Simulation summary

| compound | symmetry | system | method | phonon frequency below which 50% of the heat is carried for a grain size of 100 nm [cm⁻¹] | phonon frequency below which 90% of the heat is carried for a grain size of 100 nm [cm⁻¹] |
|---|---|---|---|---|---|
| CoZnTeO<sub>6</sub> | P-31c | evaluated at temperature T = 600 K | r2SCAN+U | 87 | 322 |
| CuZnP2O7 | P-1 | at 300 K | DFT-r2SCAN | 72 | 222 |
| BeZn<sub>3</sub>O<sub>4</sub> | Pmn2<sub>1</sub> | evaluated at temperature T = 300 K | DFT-r2SCAN | 91 | 169 |
| SnSr<sub>2</sub>S<sub>4</sub> | Ama2 | evaluated at temperature T = 300 K | r2SCAN+rVV10 | 47 | 153 |
| ScRhF6 | R-3 | at 300 K | DFT-r2SCAN | 80 | 290 |
| Bi<sub>2</sub>SrTe<sub>4</sub> | R-3m | evaluated at temperature T = 300 K | r2SCAN+rVV10 | 36 | 88 |
| ZnCdMg<sub>30</sub>O<sub>32</sub> | P4/mmm | evaluated at temperature T = 300 K | DFT-r2SCAN | 187 | 370 |
| AgCrP2Se6 | C2 | at 300 K | r2SCAN+rVV10 | 28 | 102 |